unsupported (100) nanosheet comprising 6 cationic layers of orthorhombic Pca21-ZrO2, c-axis polarization, substitution of 2 F for one O on both sides of the slab (1 per side, cell area 26 Å²)
functional: r2SCAN on r2SCAN+rVV10 geometries
remark: not checked against measurements
γ_surf (mean of both faces, relative to the crystal and free HF and H2O at 0 K): -0.13 J/m^2
E − E_ref (ref.: bulk monoclinic P21/c with isolated HF and H2O at 0 K): 16.3 meV per cation
energy of the uncleaved crystal above the bulk monoclinic phase (space group P21/c): 50.0 meV per cation
total-energy change per oxygen atom of the bare film replaced by 2 F, with uptake of HF and release of H2O (exothermic if negative): -2.619 eV
magnitude of the vacuum-level step across the film: 0.00 eV

freestanding HfO2 membrane with (110) faces and 6 cation layers, derived from the tetragonal P42/nmc polymorph, indices based on a 3.6 × 3.6 × 5.2 Å unit cell, 1×2 supercell, no adsorbates, symmetry imposed
functional: r2SCAN+rVV10
remark: not checked against measurements; keeps its phase only while its symmetry is held
γ_surf (mean of both faces): 2.20 J/m^2
relative energy with the bulk monoclinic (P21/c) phase set to zero: 724.0 meV per cation
excess energy over the most stable geometry identified for the same slab: 126 meV per cation
magnitude of the vacuum-level step across the film: 0.00 eV

m-Hf0.5Zr0.5O2 (110) slab in vacuum (P21/c, 8 cation layers), 38 Å² in-plane cell with alternate Hf and Zr layers, 3 O replaced by 3 × 2 F at each of the two surfaces
functional: r2SCAN+rVV10
remark: not checked against measurements
γ_surf (mean of both faces, relative to the crystal and free HF and H2O at 0 K): -0.72 J/m^2
E − E_ref (ref.: bulk monoclinic P21/c with isolated HF and H2O at 0 K): -215.4 meV per cation
energy of the uncleaved crystal above the bulk monoclinic phase (space group P21/c): 0.4 meV per cation
total-energy change per oxygen atom of the bare film replaced by 2 F, with uptake of HF and release of H2O (exothermic if negative): -2.009 eV
magnitude of the vacuum-level step across the film: 0.17 eV
ionization potential change ΔI compared with the bare slab (bulk valence band top to vacuum level, both faces averaged): 3.68 eV